DFT results

Calculations on a surface Zr atom (bonded to 6 O and H; 1.4 Å below the adsorbate-free surface's top heavy atom) beside intact adsorbed SiHMe3 on pristine (-111) facet of m-ZrO₂ (areal coverage of 0.75 per square nanometer) with HSE06 ΔSCF on r2SCAN+rVV10 geometries (remark: its lab check passed, but had no case like this; its calibration, in a metal, may not carry over; at best metastable, as a reacted form is lower; less sure for a transition metal in a compound) yield an EB(Zr 3d5/2) (adsorbate-free surface E_vac = 0, calibrated to one experimental line) of 186.77 eV.